Computed values

Compound; Symmetry; Functional; ΔE relative to R3m [meV per atom]
3C-SiC; F-43m; r²SCAN; -0.62